First-principles data

arsenic vacancy near the interface between Al2O3 and In-terminated InAs(001), IF 1, upper cation-terminated (001) InAs face against Al2O3, depth 5.1 Å in InAs, NN: 4 In; HSE (remark: one site in one model; one charge is only metastable; this method missed its lab check; includes rebonding); vertical level above valence band of InAs (charge -1 to -2): 1.24 eV; relaxation energy after the vertical transition (charge -1 to -2): 0.13 eV; vertical level above valence band of InAs (charge -2 to -1): 0.98 eV; relaxation energy after the vertical transition (charge -2 to -1): 0.14 eV; mass-weighted displacement ΔQ between the charge states (-1/-2): 4.2 amu^½ Å